Calculated properties

Formula & Space group & Theory & Average Cs-site bond length (first coordination sphere) [angstrom] \\
\hline
Cs2TlGaSe6 & Cm & DFT (PBEsol) & 3.830 \\